DFT results

* transition state of the gas-phase reaction CoCp2 + Si(OH)4 → Co(OSi(OH)3)Cp + CpH, quartet path; second reactant: a molecular model of a silanol, in a model with no Si-H; surface modeled: silica: ωB97X-D3(BJ) abs(ν<sub>imag</sub>) 1193 cm-1, overall charge on the first reactant's atoms by Hirshfeld (stockholder) partitioning 0.12 e, integrated spin density on the atoms of reactant 1 2.93
* amorphous InGaZnO4 (cooled at 3 K/ps), O atom (bonded to 1 In, 1 Ga and 2 Zn at 1.97 to 2.14 Å), defect-free, quenched sample 1: r2SCAN with semicore states (remark: such values missed their lab check; a learned potential made the glass) nuclear quadrupole coupling constant C_Q of ¹⁷O -1.16 MHz
* lone Cu adatom on stepped Ru(0001) at the B step (triangular microfacet): transition-state theory on PBEsol (remark: the same calculation in r2SCAN+rVV10 missed its lab check on barriers; only a scale, as the barrier is under 3 kT) terrace hopping rate per path at 250 °C 1.1e+11 s⁻¹, terrace hopping rate per path at 400 °C 2.1e+11 s⁻¹
* loss of H⁺ from [TeOF(OH)<sub>4</sub>]⁻ to give [TeO<sub>2</sub>F(OH)<sub>3</sub>]²⁻ in aqueous solution: PBE0-D3(BJ)/SMD//B3LYP-D4 with no outer waters and a literature proton hydration energy (remark: the same calculation in ωB97M-V/SMD missed its lab check; the method's mean absolute error on like measurements is 4.1 log units) dissociation constant (pKa, 25 °C) 15.7
* polar orthorhombic (Pca21) HfO<sub>2</sub> with Mg on 3.12% of the cation sites and compensating vacancies on 1.56% of the O sites, ε = +1% (biaxial), (001) film, Hf<sub>31</sub>MgO<sub>63</sub> SQS supercell, uniform P reversal, oxygen moving across the cation planes via a Pbcm structure: r2SCAN+rVV10 (remark: not checked against measurements) polarization switching barrier 162.9 meV per formula unit, relative energy of the reversed state (initial state = 0, dopants not redistributed) 0.0 meV per formula unit, P<sub>s</sub> = ΔP/2 along the c axis 67.9 μC/cm2
* SiH<sub>3</sub>(NiPr<sub>2</sub>) on hydroxylated anatase TiO<sub>2</sub>(001) with 4.7 terminal OH per nm², molecular adsorption, coverage 0.78 nm⁻²: r2SCAN+rVV10 (remark: the real surface's reconstruction is left out) length of the shortest O-H···N H-bond, measured from the surface H atom to the acceptor 1.55 angstrom, largest change in Si–N bond distance upon adsorption 0.054 angstrom, largest change in C–N bond distance upon adsorption 0.030 angstrom
* gas-phase reaction Sn(hfac)2 → Sn(hfac) + hfac, hfac: hexafluoroacetylacetonato: PBE0-D3(BJ) (remark: not checked against measurements) BDE_298 357.1 kJ mol⁻¹, reaction entropy at 298 K and 1 bar 210 J/(mol K)
* methylated amorphous SiO2 (a model of SiOCH), with 2.8 Si-CH3 and 1.4 OH per nm², reaction O-H* + MoCp2H2 → O-MoH(C5H5)2* + H2 (MoCp2H2 = bis(cyclopentadienyl)dihydridomolybdenum), 1.45 nm² cell, gas at 10 Pa: transition-state theory on rev-vdW-DF2//r2SCAN+rVV10 (remark: this method missed its lab check on sticking probabilities; one patch of a glass that a learned potential made; the slab may have a lower form; with estimated vibrations) Arrhenius E<sub>a</sub> of the reaction from the adsorbed state at 250 °C 1.76 eV, log10 k<sub>fwd</sub> (k<sub>fwd</sub> in s⁻¹, adsorbed reactant) at 250 °C -4.6, log10 of the reverse rate constant in s⁻¹ at 250 °C -2.8, log10 γ (γ = reaction probability per collision) at 250 °C -15.3
* amorphous indium gallium zinc oxide with an atomic ratio of In:Ga:Zn = 2:1:1, In atom (bonded to 5 O; to 6 O without the defect; 2.07 Å from the defect) at an O vacancy (charge 0; the missing O was bonded to 1 In, 1 Ga and 1 Zn; nearest metals Zn at 1.5 Å, Ga at 1.7 Å, In at 2.1 Å, Ga at 2.9 Å and Zn at 3.5 Å): DFT (r2SCAN) (remark: not checked against measurements; a learned potential made the glass; with the core hole its sign may differ) initial-state indium 1s core-electron binding energy minus its mean value in the film without defects -0.19 eV, initial-state ΔBE(In 1s) vs. the same atom without the defect 0.49 eV
* rock salt magnesium monoxide, B interstitial: r2SCAN with HSE06 band edges (remark: a lower state may be missing; such peaks were too low in GaN) emission peak energy for radiative hole capture in charge state 0 3.15 eV
* Si dangling bond (backed by three N) near the interface of SiO2 on Si3N4, d<sub>int</sub> = 2.0 Å (in a-Si<sub>3</sub>N<sub>4</sub>, from interface #1): hybrid DFT (HSE06) (remark: one site in one model; this method missed its lab check) defect level (0/-1) above E<sub>V</sub> of a-SiO<sub>2</sub> 5.20 eV, (0/-1) charge transition level below the CBM of amorphous SiO<sub>2</sub> 2.28 eV
* m-zirconium(IV) oxide, F-H pair (F<sub>i</sub>–H<sub>i</sub>), charge +1, C1 symmetry, atom: the defect's H, with 1 O and 1 Zr as neighbours: DFT (r2SCAN) angle at the hydrogen atom between its bonds to O and Zr 67 deg, H···O distance to the nearest acceptor that the O–H bond points toward 1.86 angstrom, donor–acceptor distance d(O···O) for the closest acceptor faced by O–H 2.52 angstrom, O-H···O angle to the nearest acceptor that the O-H bond points toward 122 deg
* reorganized amorphous HfO<sub>2</sub> surface with F after removal of 3.3 O/nm² and addition of 2 F in place of each, surface unit cell of 1.20 nm²: r2SCAN+rVV10 (remark: a rebuilt layer, which a real surface needn't reach; from a provisional projection; one patch of a glass that a learned potential made; the slab may be too thin) mean ICOHP before surface modification of the Hf–F and Hf–O backbonds that stay unbroken (surface Hf that binds 2 of the added F atoms) -4.65 eV, ICOHP_avg of unbroken back bonds to F and O (modified surface, surface Hf bonded to 2 added F) -4.64 eV
* an isolated pair of neutral Rb and In atoms, lowest electronic state found, spin-unrestricted: scalar-relativistic r2SCAN ⟨S^2⟩ at 0.7 Å separation 2.03, ⟨S^2⟩ at 0.8 Å separation 2.02, ⟨S^2⟩ at 0.9 Å separation 2.02, ⟨S^2⟩ at 1 Å separation 2.02, ⟨S^2⟩ at 1.1 Å separation 2.02, ⟨S^2⟩ at 1.2 Å separation 2.01
* substitutional N on the O site in the TiN(001)/m-ZrO<sub>2</sub>(010)/TiN(001) metal–insulator–metal stack, 3.4 Å from the electrode's outer plane at interface 1, in the monoclinic ZrO2, at a site bonded to 1 Ti + 2 Zr, 9.2×10¹³ per cm²: LAK (remark: one site in one model; the defect moves or rebonds away from this site; includes a wider rearrangement of the stack; not checked against measurements) formation energy at the Fermi energy of the electrode, using N<sub>2</sub> and O<sub>2</sub> molecules as chemical potential references 2.83 eV
* amorphous Al<sub>2</sub>O<sub>3</sub> with 7.2×10¹⁴ OH/cm², reaction O-H* + HfI4 → O-HfI3* + HI, surface cell area 1.11 nm², p = 10 Pa: transition-state theory on ωB97M-V//r2SCAN+rVV10 (remark: r2SCAN+rVV10 missed its lab check on sticking probabilities; a higher saddle may lie on the way; a lower path may exist; includes a surface proton's move; one patch of a glass that a learned potential made; other bonds change too; the slab has a lower form) Arrhenius E<sub>a</sub> of the reaction from the adsorbed state at 250 °C 1.02 eV, log10 k<sub>fwd</sub> (k<sub>fwd</sub> in s⁻¹, adsorbed reactant) at 250 °C 2.6
* gas-phase ion-pair dissociation e⁻ + VO<sub>2</sub>Br → VOBr⁺ + O⁻ + e⁻: B2GP-PLYP-D3(BJ)//ωB97X-D3(BJ) (remark: not checked against measurements) reaction threshold energy from thermochemistry at 0 K 13.17 eV
* Al(CH<sub>2</sub>CHCH<sub>2</sub>)(CH<sub>3</sub>) on Al/Co-terminated CoAl(110): rev-vdW-DF2 net adsorbate charge (Bader partitioning of the electron density) 0.37 e, adsorption-induced work function change at a coverage of one adsorbate per 0.91 nm² -0.71 eV, top harmonic vibrational frequency of the adsorbed species 3048 cm-1
* bare NiAl(110), C atom (bonded to 2 F, and to Ni of the surface) of intact adsorbed CF2, coverage 1.08 per nm²: r2SCAN ΔSCF on r2SCAN+rVV10 geometries (remark: its lab check passed, but had no case like this; at best metastable, as a reacted form is lower) C 1s core-level binding energy relative to E<sub>F</sub> (calibrated against one experimental peak) 287.13 eV
* gas-phase reaction CH3CHCHCCH → CH3CHCCCH + H: a collision-limit estimate on ωB97M(2)//PBE0-D3(BJ) with Lindemann falloff (remark: not checked against measurements) log10(k<sub>max</sub> / s⁻¹) at 300 °C in 100 Pa N<sub>2</sub>, with k<sub>max</sub> an upper bound on the rate constant -22.0
* polar orthorhombic (Pca21) ZrO2 with Y on 12.5% of the cation sites and Ta on 12.5% of the cation sites, stress-free, one quasi-random Zr24Y4Ta4O64 cell, uniform polarization reversal with the polar and spacer layers swapping roles: r2SCAN+rVV10 (remark: this method missed its lab check; another path to the same state is lower; real films switch at far lower fields) intrinsic switching field from the maximum slope of the energy path, forward 11.2 MV/cm, theoretical intrinsic coercivity from the steepest slope of the polarization-reversal path, backward 13.3 MV/cm
* BaAg<sub>2</sub>Ge<sub>2</sub> [I4/mmm, no. 139], DFT-r2SCAN optimised crystal structure: r2SCAN + SOC + Boltzmann transport with a constant mean free path (remark: the same calculation in r2SCAN missed its lab check) ordinary low-field Hall coefficient R<sub>H</sub> for B ∥ a at 295 K (negative for electrons) 0.549 ×10⁻¹⁰ m³/C, weak-field ordinary Hall constant at 295 K for a c-axis field (positive if hole-like) -0.125 ×10⁻¹⁰ m³/C, direction-averaged ordinary low-field Hall coefficient R<sub>H</sub> at 295 K (negative for electrons) 0.325 ×10⁻¹⁰ m³/C
* clean Si(001)-2×1, band of the symmetric Ge-Si stretch of SiH2 bonded to two Ge (one mode per cell) at the reacting site after the step SiH2(g) → SiH2* (at neighbouring atoms of two dimers in one row (bare Ge and bare Ge)), 2.4 nm² cell: DFT (PBEsol) (remark: the product may have lower forms; less sure, as it couples to atoms that were held) harmonic frequency 306 cm-1
* amorphous Ga-Zn oxide (Ga:Zn = 5:1), Zn atom (bonded to 4 O; 2.48 Å from the defect) at an O vacancy holding two H (charge +2; as one H on metal and a hydroxyl; the missing O was bonded to 2 Ga and 2 Zn; nearest metals Ga at 1.8 Å, Zn at 2.2 Å, Ga at 2.3 Å, Zn at 2.5 Å and Ga at 3.2 Å): LAK on r2SCAN geometries (remark: such values missed their lab check; a learned potential made the glass) C_Q(⁶⁷Zn) -17.2 MHz